Computed values

According to r2SCAN with a full core hole, an O atom (neighbours Ga at 1.86 Å (which has 5 O), Ga at 1.89 Å (5 O), In at 2.11 Å (6 O)) in a-InGaO (In:Ga = 1:5) (pristine, quenched model 4, 1 eV broadening, energies calibrated against the measured ZnO peak) (remark: not checked against measurements; a learned potential made the glass) has an O K-edge σ_abs at peak 1 of 3 of 1.21 Mb, a σ_peak (O K-edge, 2nd of 3 peaks) of 0.98 Mb and an O K-edge XAS peak height (absolute cross section, 3rd of 3 peaks) of 0.38 Mb.
According to LAK with a full core hole on r2SCAN geometries, an O atom (of a hydroxyl; neighbours In at 2.26 Å (which has 5 O), In at 2.26 Å (6 O), In at 2.30 Å (5 O); H at 1.020 Å; 1.02 Å from the defect) at interstitial H (charge +1; as a hydroxyl; nearest metals In at 2.6 Å, In at 2.6 Å, In at 2.6 Å, In at 2.8 Å and Zn at 2.8 Å) in a-InZnO (In:Zn = 5:1) (broadening of 1 eV, energy axis shifted so the ZnO peak matches experiment) (remark: not checked against measurements; a learned potential made the glass; includes a lasting rearrangement of the glass) has an O K-edge σ_abs at peak 1 of 3 of 0.73 Mb, a σ_peak (O K-edge, 2nd of 3 peaks) of 1.31 Mb and an O K-edge XAS peak height (absolute cross section, 3rd of 3 peaks) of 0.34 Mb.